Calculated properties

Task: estimate the r2SCAN ΔSCF on r2SCAN+rVV10 geometries result for a surface Zr atom (bonded to 6 O, and to O of the adsorbate; 1.5 Å below the adsorbate-free surface's top heavy atom; one of 2 alike) beside intact adsorbed RuO4 on hydroxylated monoclinic ZrO2(-111) surface (4.5 bridging OH/nm²) (adsorbed at an areal density of 0.75/nm²) (remark: its lab check passed, but had no case like this; a bond of the surface opens; less sure for a transition metal in a compound).
Answer: core-level Zr 3d5/2 binding-energy shift (relative to the substrate's own line) -0.03 eV, initial-state part of the Zr 3d5/2 shift (relative to the substrate's own line) -0.11 eV and final-state (screening) part of the Zr 3d5/2 shift (relative to the substrate's own line) 0.08 eV

Q: What does PBEsol ΔSCF on r2SCAN+rVV10 geometries give for a Zr atom (in C6H17N2OZr; bonded to 2 N and O, and to 2 O of the surface) of the adsorbed product of the step O-Zr(NEtMe)3* + H2O → O-Zr(NEtMe)2(OH)* + HNEtMe (earlier: Zr(NEtMe)4 binds at O-H and loses NEtMe as HNEtMe) on hydroxylated α-cristobalite SiO2(101) (single silanols, 4.9 OH/nm²) (adsorbed at an areal density of 0.61/nm²) (remark: not checked against measurements; the product may have lower forms; less sure for a transition metal in a compound)?
A: The core-level Zr 3d5/2 binding-energy shift (relative to Zr bonded to 4 N in gaseous Zr(NEtMe)4) is 1.13 eV.